{"formula": "PrFe2GaPb", "sg": "No. 107", "xc": "SevenNet-l3i5 (machine-learned potential)", "remark": "not the ground state", "V/N [Å3/atom]": 20.1}